Calculated properties

With DFT (r2SCAN), we obtain for RhGe (space group Pnma) a shear modulus of 64 GPa and a Young's modulus of 170 GPa.
With DFT (r2SCAN), we obtain for Zr15WO9N16 (space group R3) a shear modulus of 96 GPa and a Young's modulus of 244 GPa.
Calculations on GdTeBr (space group Pnma) with r2SCAN+rVV10 yield a shear modulus of 18 GPa and a Young's modulus of 47 GPa.
Calculations on EuGe15SiTe31 (space group P1) with r2SCAN+rVV10 yield a shear modulus of 10 GPa and a Young's modulus of 24 GPa.